First-principles data

MgCdS2 in R3m | r2SCAN meta-GGA | Cd 4d electron count per atom (filled states) 10 | band center ε_4d − E_VBM of occupied Cd states -7.34 eV | S 3p electron count per atom (filled states) 5.4 | band center ε_3p − E_VBM of occupied S states -1.83 eV
MnSO4F in C2/c, monoclinic | r2SCAN+U | electron DOS effective mass 1.6 mₑ | Nc at 300 K 5.3e+19 cm^-3 | spacing of the two lowest conduction bands in the spin channel of the CBM 1.84 eV | effective mass (holes) 2.9 mₑ | mh* (DOS) 3.4 mₑ | 300 K effective density of valence-band states NV 1.6e+20 cm^-3